First-principles data

| formula | symmetry | case | theory | remark | net magnetic moment μ [μB/atom] |
|---|---|---|---|---|---|
| SrMn₂As₂ | P3̄m1, no. 164 | biaxially strained by +0.8% in the (0001) plane | BLYP | - | 0.0 |
| Li4Mn2O5 | Fddd | - | r²SCAN | - | 0.0 |
| Na₂MnGeS₄ | I4̄2m, no. 121 | (110)-plane biaxial strain: -3.6%, cell clamped out of plane | GGA-PBEsol | - | 0.0 |
| ScTiCu₂ | P4/mmm, no. 123 | biaxially strained by -1.2% in the (001) plane | LDA | - | 0.1 |
| MnCoPtNi | Pmmm, no. 47 | - | revPBE | - | 1.1 |
| Gd₄Ti₃O₁₂ | R3̄, no. 148 | - | PBE+U | - | 1.5 |
| Ni₂Cu₂N | P4/mmm, no. 123 | - | r²SCAN | - | 0.1 |
| ScMnBC | P4mm, no. 99 | - | rVV10 | - | 0.3 |
| ilmenite-type SnMnO₃ | R3̄, no. 148 | at p = 2.5 GPa | revPBE | - | 0.0 |
| La2FeAlO6 | P4/mmm | at 8 GPa | GGA-PBE | doubtful | 0.2 |
| Fe₄B₃C₃O₁₅ | R3, no. 146 | - | PBE+U | - | 0.0 |
| LiMn₄Fe₃O₁₂ | Im3̄, no. 204 | - | r²SCAN | - | 0.1 |